| crystal | case | functional | remark | EB(W 4f7/2) (EF = 0, calibrated to one experimental line) [eV] | W 4f7/2 binding energy shift relative to the substrate peak [eV] | ΔBE_initial(W 4f7/2) vs. substrate peak [eV] | screening component of the substrate-referenced tungsten 4f7/2 binding-energy shift [eV] |
|---|---|---|---|---|---|---|---|
| bare W(110) | surface W atom (bonded to 10 W, and to Ti and I of the adsorbate; level with the adsorbate-free surface's top heavy atom; one of 4 alike) beside reacted TiI4 (split into I3Ti (on W) and I (on W)), coverage 0.88 per nm² | r²SCAN ΔSCF on r²SCAN+rVV10 geometries | its lab check passed, but had no case like this; other products may be lower | 31.11 | -0.29 | -0.20 | -0.09 |